Crystal, Space group, Case, Functional, Remark, Base-10 logarithm of the number of vacancies per host atom needed to bind half of the carbon atoms at 100 °C, Base-10 logarithm of the number of vacancies per host atom needed to bind half of the carbon atoms at 400 °C, Base-10 logarithm of the number of vacancies per host atom needed to bind half of the carbon atoms at 800 °C
RuTi, Pm3̄m, C bound to the Ti vacancy, r²SCAN, not checked against measurements, -6.5, -4.1, -2.9
Pd₂Si, P6̄2m, "C bound to the Si vacancy, lowest-energy Si site", r²SCAN, not checked against measurements, -9.5, -5.9, -4.3
HfB₂, P6/mmm, C bound to the Hf vacancy, RPBE on rescaled r2SCAN geometries, not checked against measurements, -16.8, -10.0, -6.9
MoP, P6̄m2, C bound to the Mo vacancy, r²SCAN, not checked against measurements, -23.7, -13.1, -8.2
VSi₂, P6₂22, C bound to the Si vacancy, r²SCAN, not checked against measurements, -25.3, -14.7, -9.8
TiB₂, P6/mmm, C bound to the B vacancy, r2SCAN+rVV10 on rescaled r2SCAN geometries, not checked against measurements, -109.1, -60.2, -37.6